First-principles data

MACE-MPA-0 (machine-learned potential) gives Cd₅ZnS₃Te₃ (Cm) a K0 of 41 GPa.
PET-OMat-S (machine-learned potential) gives ScCoTiSi2 (C2/m) (+1% biaxial strain in the (100) plane) an energy relative to the unstrained structure of 2.332 meV/atom and a direction-averaged in-plane stress σip (positive for tension) of 2.479 GPa.
DFT (PBEsol) gives SrCuSeF (P4/nmm) (remark: without LO-TO splitting) a highest phonon wavenumber at q = 0 (without LO–TO splitting) of 302 cm⁻¹.
r2SCAN meta-GGA predicts that CsRhS₂ (R3m) has a K0 of 69 GPa.
PET-OMAD-S (machine-learned potential) predicts that YPdAl₅ (P4/mmm) (ε_[100] = -0.5%, uniaxial) has a volume of 17.9 Å³/atom.
PET-MAD-S 1.6 (machine-learned potential) gives Nb₄Co₃Ni₃Cu₂ (Pm) (ε_biax = +1.6% in the (001) plane) an energy relative to the unstrained structure of 6.770 meV/atom and a direction-averaged in-plane stress σip (positive for tension) of 5.279 GPa.
PET-MAD-S 1.6 (machine-learned potential) predicts that Ta₅Sn₃ (I4/mcm) has a ΔEf of -0.01 eV per atom.
r²SCAN+SOC predicts that Cs₃ErV₂O₈ (P-3m1) has a maximum spin magnetic moment on a single atom of 2.865 μB and a max. abs. orbital moment on a single atom of 0.965 μB.
PET-OMAD-S (machine-learned potential) gives Ta₅Se₄ (I4/m) an elastic tensor component C44 of 84.07 GPa, an isotropic Poisson ratio (VRH) of 0.281, a longitudinal wave velocity of the polycrystalline aggregate of 4.377 km s⁻¹, a transverse elastic wave velocity in the polycrystal of 2.414 km s⁻¹ and a Debye characteristic temperature from elastic data of 305.5 K.
DFT (PBEsol) predicts that Cs₂NbO₃F (I4mm) has a calculated energy band gap of 1.58 eV.
PET-OMat-S (machine-learned potential) gives Ti₃Co₂Ga₃ (P-62m) a wavenumber of the lowest-lying optical phonon at the Brillouin zone centre (negative if imaginary) of 128.0 cm⁻¹.
HSE06 hybrid DFT predicts that FeB-type ZrGe (remark: doubtful: it includes the strain energy of another functional's geometry) has a ΔEf of -0.91 eV per atom.
r2SCAN meta-GGA gives Hf₂CN (C2/m) a volume of 12.0 Å³/atom.
DFT (PBEsol) gives Ba₂SrCaTe₄ (P2/m) a wavenumber of the lowest-lying optical phonon at the Brillouin zone centre (negative if imaginary) of 43.55 cm⁻¹.
SCAN gives Sc2AgGa2 (P4/mbm) a DOS near EF (about ±0.2 eV) of 0.595 states/eV per atom.
TM gives Mg₂Cd₄Se₂S₃Te (Cm) a calculated smallest valence-to-conduction band gap at the same k-point of 1.077 eV.